1. Ba4PdZn (C2/c): r²SCAN average volume per atom 44.8 Å3/atom
2. NaIn3I8 (C2/m): r²SCAN+rVV10 average volume per atom 43.9 Å3/atom